PBE0-D3(BJ)//ωB97X-D3(BJ) run on gas-phase dissociative ionization e⁻ + InMe3(C2H4) → InMe3 + C2H4⁺ + 2 e⁻ (remark: not checked against measurements) finished: thermochemical threshold energy at 0 K = 10.48 eV
rev-vdW-DF2 run on the reaction Al(N(CH3)2)(iPr-amd)* → Al(N(CH3)2)* + iPr-amd* on Al/Ni-terminated NiAl(110), iPr-amd: N,N'-diisopropylacetamidinate (remark: this method puts whole depositions too far uphill) finished: reaction energy (each species adsorbed separately) = 0.99 eV
B2GP-PLYP-D3(BJ)//ωB97X-D3(BJ) run on gaseous FeOF, name: fluorooxoiron (remark: not checked against measurements) finished: anion vertical detachment energy = 2.36 eV
rev-vdW-DF2 run on detachment of the CCHCHCHCH ring from Ir(cyclo[CCHCHCHCH])(CO)2* on Ir(111), with the ring and Ir(CO)2 both remaining adsorbed (remark: this method puts whole depositions too far uphill) finished: reaction energy (each species adsorbed separately) = 0.73 eV
PBE0-D3(BJ) run on gas-phase reaction Ta(GeH3)Cl4 → TaCl4 + GeH3 finished: Ta-Ge distance to the leaving ligand in the reactant = 2.676 Å, total Wiberg-Mayer bond order to the leaving ligand = 0.88, relaxed force constant of the bond that breaks = 131 N/m, Bader charge on the leaving ligand in the reactant = -0.07 e, electronic dissociation energy to unrelaxed fragments = 223 kJ/mol
r²SCAN+rVV10 run on amorphous SiCN:H dielectric whose H atomic fraction is 39% (represented by Si36N22C28H54), reaction Si-H + HF → Si-F + H2 of one molecule with one Si-H bond, at one 1.5 Å bond picked as typical, with the attacked Si bonded to 1 H, 1 N and 2 C, and the leaving H to 1 Si, in the product (remark: the glass is a bond-switching model) finished: Bader charge of the attacked Si = 2.97 e, Bader charge of the molecule's F = -0.88 e
HSE06 on r²SCAN+rVV10 geometries run on oxygen vacancy point defect sitting on the 180° wall between ferroelectric domains, wall plane (100), in the tetragonal phase of BaTiO3, with a and b clamped to SrTiO3, charge +2, defect at (0, 0.5, 0.5) of the non-polar parent's cell, one defect per 65 Å² of wall (remark: not checked against measurements; uncorrected for its images' field, which can attract the wall) finished: binding energy to the wall (positive if they attract) = 0.046 eV, size of its energy difference between the two domains = 0.000 eV
CCSD(T)//ωB97X-D3(BJ) run on gas-phase dissociative ionization e⁻ + Ta(NtBu)H → Ta(NtBu)⁺ + H + 2 e⁻ (remark: not checked against measurements; a ground state's spin is unsure; lacks the spin-orbit correction) finished: thermochemical threshold energy at 0 K = 9.43 eV
RPBE//rev-vdW-DF2 run on an adlayer of NH on Ru(10-15), 1.35 nm² cell (remark: at best metastable in rev-vdW-DF2) finished: mean formation energy per adsorbate (15.5 per nm², against NH3(g) and H2(g)) = 0.75 eV
LAK ΔSCF on r²SCAN geometries run on non-crystalline In–Ga–Zn oxide with [In]:[Ga]:[Zn] = 1:2:1, O atom (of a hydroxyl; neighbours Ga at 1.85 Å (which has 4 O), In at 2.13 Å (5 O); H at 0.999 Å; 1.0 Å from the defect) at interstitial H (charge -1; as a hydroxyl; nearest metals Ga at 2.5 Å, Ga at 2.6 Å, Ga at 2.6 Å, In at 2.7 Å and Ga at 3.4 Å) (remark: a learned potential made the glass; metals trap two of the electrons, and in HSE06 such forms are almost never as stable as charge +1; includes a lasting rearrangement of the glass; without the cell's charged background, about 0.2 eV higher per unit of positive charge) finished: core-level O 1s binding-energy shift (relative to its element's mean in the defect-free film) = 1.18 eV
PBEsol ΔSCF on HSE06 geometries run on HfO2 on Al2O3 (both amorphous), Hf atom (bonded to 7 O at 2.05 to 2.37 Å; 2.9 Å from the defect's centre; 3.1 Å into the amorphous HfO2 from the interface) at an O vacancy (charge +1; spin moment 1 μB; 1.7 Å into the amorphous HfO2 from the interface) in a stack (remark: atoms' shifts narrowly missed their lab check; one small model of the interface; includes a wider rearrangement of the stack; the carrier is trapped on other atoms nearby; includes a move of the unpaired electrons, which photoemission may not show; the frozen core made Hf's shifts 21% too large in test molecules) finished: final-state (screening) part of the Hf 4f shift (relative to the same atom without the defect) = -0.24 eV
HISS run on substitutional N at the O site in a-InGaZnO with In:Ga:Zn = 3:2:1, at an O site originally bonded to Ga at 1.97 Å, In at 2.12 Å, In at 2.19 Å, In at 2.22 Å, Fermi level at the conduction band minimum, against ½N2 and ½O2 (remark: a learned potential made the glass; not checked against measurements, and a related check on crystals missed; a single hole may be bound too weakly; one site in one model) finished: formation energy (charge 0) = 4.82 eV